Task: estimate the BEEF-vdW result for the rhombohedral CaLaAsSe(11-20) surface (#160) (10.7 Å thick layer) (remark: doubtful: it includes the strain energy of another functional's geometry).
Answer: surface energy γ 1.00 J/m²

Task: estimate the r²SCAN+D3(BJ)-ATM result for a (100)-oriented surface of orthorhombic Nb2WTiO8 (niobium tungsten titanium oxide) (#65) (10.2 Å thick layer) (remark: doubtful: it includes the strain energy of another functional's geometry).
Answer: surface energy γ 1.18 J/m²

Q: What does HSE06 give for a (110)-oriented surface of orthorhombic HfTiTe4 (hafnium titanium telluride) (#74) (5.5 Å thick layer) (remark: doubtful: it includes the strain energy of another functional's geometry)?
A: The surface energy γ is 0.32 J/m².

Task: estimate the PBEsol result for the tetragonal intermetallic RuRh3(110) surface (#123) (5.7 Å thick layer).
Answer: surface energy γ 3.00 J/m²

Q: What does HSEsol give for the tetragonal intermetallic Sr2Cu(101) surface (#140) (7.7 Å thick layer) (remark: doubtful: it includes the strain energy of another functional's geometry)?
A: The surface energy γ is 0.44 J/m².

Q: What does SevenNet-l3i5 (machine-learned potential) give for a (001)-oriented surface of monoclinic Fe4B3 (iron boride) (#15) (7.4 Å thick layer)?
A: The surface energy γ is 2.99 J/m².

Task: estimate the LDA result for a (10-10)-oriented surface of trigonal InGa3Al2N6 (indium gallium aluminum nitride) (#157) (9.6 Å thick layer) (remark: doubtful: it includes the strain energy of another functional's geometry).
Answer: surface energy γ 2.23 J/m²

Task: estimate the r2SCAN result for a (001)-oriented surface of tetragonal Hf4NbN5 (hafnium niobium nitride) (#87) (4.5 Å thick layer).
Answer: surface energy γ 1.54 J/m²

Task: estimate the LDA result for the (11-20) surface of ScS (P63/mmc) (5.4 Å film) (remark: doubtful: it includes the strain energy of another functional's geometry).
Answer: surface energy γ 1.39 J/m²

Q: What does HSE06 give for the (010) surface of Ti2HgBr4 (C2/m) (5.2 Å film) (remark: doubtful: it includes the strain energy of another functional's geometry)?
A: The surface energy γ is 0.11 J/m².

Task: estimate the HSE06 result for a (110)-oriented surface of orthorhombic Ag2ZnF5 (silver zinc fluoride) (#63) (8.0 Å thick layer) (remark: doubtful: it includes the strain energy of another functional's geometry).
Answer: surface energy γ 0.19 J/m²

Task: estimate the HSEsol result for the (10-10) surface of GaAl2P3 (P31m) (5.8 Å film) (remark: doubtful: it includes the strain energy of another functional's geometry).
Answer: surface energy γ 0.97 J/m²